## AlCrGaInO6 [R3]
DFT-LDA results
remark: doubtful: it includes the strain energy of another functional's geometry
mixing energy relative to In2CrAlO6 and Ga2CrAlO6 in the R3 structure: 14.92 meV per atom